DFT results

When LaFeAl4 [Pmma] is calculated with AM05, the DOS near EF (about ±0.4 eV) is 0.594 states/eV per atom.

We ran GGA-PBEsol on vanadium-site Ti (site 1 of 2) in Mo3V4 [R-3m] (on 1 of 16 sublattice sites) and found that its DOS near EF (about ±0.4 eV) is 0.986 states/eV per atom.

When CoFe6MnB4 [Cmm2] is calculated with r2SCAN+rVV10, the DOS near EF (about ±0.4 eV) is 0.469 states/eV per atom, the spin polarization P close to the Fermi level is -34.62 % and the largest atomic spin magnetic moment is 2.824 μ_B.

When Cd substituting for Mg in CaMg2Au2 [I4/mmm] (1 in 10) is calculated with r2SCAN+SOC, the DOS near EF (about ±0.4 eV) is 0.407 states/eV per atom.

When Mg-site Cd (next to 3 Ag, 4 Au, 6 Mg and 1 Rh) in AgAu2RhMg4 [R-3m] (on 1 of 16 sublattice sites) is calculated with rev-vdW-DF2, the DOS near EF (about ±0.4 eV) is 0.324 states/eV per atom.

When the neutral Hf vacancy in Mo2TiHfN4 [C2/m] (32-site supercell) is calculated with GGA-PBEsol (remark: doubtful: it relaxed to a cell whose proportions differ from the given one's by over 8%), the DOS near EF (about ±0.4 eV) is 0.497 states/eV per atom.

When Ga3NiFe8 [P1] (dopants on nearby sites) is calculated with r²SCAN, the DOS near EF (about ±0.4 eV) is 0.579 states/eV per atom, the spin polarization P close to the Fermi level is -42.41 %, the total spin moment per cell is 42.11 μ_B and the largest atomic spin magnetic moment is 2.832 μ_B.

When Al substituting for In (site 2 of 5) in Ag9In5 [P3m1] (20% Al) is calculated with MS2, the DOS near EF (about ±0.4 eV) is 0.317 states/eV per atom.

When a neutral B interstitial in Mg2Au9Zn [P4/mmm] (24-atom cell) is calculated with GGA-PBEsol, the DOS near EF (about ±0.4 eV) is 0.287 states/eV per atom.

We ran HISS on As-site Ge in Sc3AsS2 [C2/m] (on 1 of 5 sublattice sites) and found that its DOS near EF (about ±0.4 eV) is 0.327 states/eV per atom.

We ran HSE on PtMo12Ge3 [Pmmm] and found that its DOS near EF (about ±0.4 eV) is 0.405 states/eV per atom.

We ran optPBE-vdW on Ta-site Au (site 1 of 2) in 6R-TaSe2 (on 1 of 8 sublattice sites) and found that its DOS near EF (about ±0.4 eV) is 0.551 states/eV per atom.

When a neutral Al-on-Ti antisite defect in AlPtTi [P63/mmc] (36-site supercell) is calculated with WC, the DOS near EF (about ±0.4 eV) is 0.724 states/eV per atom.

When C substituting for S (3-fold site) in Al5S8 [F-43m] (1 in 32) is calculated with GGA-PBEsol, the DOS near EF (about ±0.4 eV) is 0.002 states/eV per atom.

We ran GGA-PBEsol on Te substituting for Mg (4-fold site) in Mg2Mo3O8 [P63mc] (1 in 4) (remark: doubtful: this method may have relaxed the cell to another structure than the given one) and found that its DOS near EF (about ±0.4 eV) is 0.201 states/eV per atom.

We ran HSE on a neutral Sc-on-Sn antisite in Sc3SnN2 [P63/mmc] (36-atom cell) and found that its DOS near EF (about ±0.4 eV) is 0.290 states/eV per atom.